1. PbO (Fm-3m, cubic): DFT-PBE formation energy per atom -1.06 eV per atom; vs experiment: PbO (phase not stated): formation enthalpy -217.32 kJ/mol, or -1.1262 eV/atom (298.15 K)
2. ScSb2S4I (P4/mmm, tetragonal): DFT-PBEsol formation energy per atom -0.65 eV per atom